First-principles data

At the PET-MAD-S 1.6 (machine-learned potential) level, LiNbOsSn (F-43m, cubic) shows an E_form of -0.26 eV per atom. According to DFT (LDA), the (110) facet of NbMo (Pm-3m, cubic) (t_film = 6.8 Å) has a density of states within about 0.2 eV of the Fermi energy of 1.185 states/eV per atom. According to DFT-HSE06, In substituting for Si (4-fold site) in Ca2MgPt4Si3 (P-4m2) (1 in 12) has a density of states within about 0.4 eV of the Fermi energy of 0.376 states/eV per atom. According to PET-OMat-S (machine-learned potential), a substitutional Sc impurity at the Y site (Sc_Y) (next to 7 Pd) in Y4Pd3Cu (Pmm2, orthorhombic) (site fraction 1/16) has an energy of substitution of 0.25 eV. According to r2SCAN-L, Sn substituting for Pd (4-fold site) in Pd2Si (P31m) (1 in 18) has a density of states within about 0.4 eV of the Fermi energy of 0.254 states/eV per atom. At the DFT-PBEsol level, a neutral Cd vacancy defect (Vac_Cd) (site 1 of 2) in MgCd2Zn5O8 (Pm, monoclinic) (32-atom supercell) (remark: doubtful: the moment doesn't fit the electron count, so bands are partly filled on this k-mesh) shows a net μ_spin per cell of 1.34 μB and a highest spin moment of any atom of 0.309 μB. At the DFT-r2SCAN level, a substitutional Cd impurity at the Co site (Cd_Co) in delafossite PdCoO2 (site fraction 1/7) (remark: doubtful) shows a density of states within about 0.4 eV of the Fermi energy of 0.380 states/eV per atom. According to DFT-HSE06, the (010) surface of Sr2CdTeO6 (C2/m) (8.6 Å film) has an average nearest-neighbour interatomic distance of 2.060 angstrom, a vertical distance between the film's topmost and bottommost nuclei of 8.162 angstrom and a minimum atomic pair distance r_min of 1.848 angstrom. According to DFT-HSE06, Ba3STeSe (P2/m, monoclinic) has a calculated band gap Eg of 2.55 eV. At the DFT-HSE06 level, Ca2LaAg2Al7 (R-3m) (remark: doubtful: it includes the strain energy of another functional's geometry) shows an E_form of -0.39 eV per atom. At the r2SCAN+SOC level, Hf4PdCu (P4/mmm, tetragonal) shows a density of states within about 0.4 eV of the Fermi energy of 0.637 states/eV per atom. According to r2SCAN+rVV10, Pb substituting for Ga (site 2 of 4) in Ga4AlP3Sb2 (Cm) (1 in 12) has an energy of substitution of 1.92 eV.